Computed values

[LDA] C4H12Cl2CuN20 [P4nc]: net magnetic moment = 0.03 μB/atom
[r²SCAN] silver copper oxide (Ag2Cu2O3) [I41/amd], under 6 GPa (remark: doubtful): net magnetic moment = 0.28 μB/atom
[r²SCAN] Gd2Co2B3C [P1], under 1.5 GPa: net magnetic moment = 1.84 μB/atom
[PBEsol] intermetallic Ru2CoNi2Al3 [R3m], +3% strain applied along the [1-100] axis: net magnetic moment = 0.30 μB/atom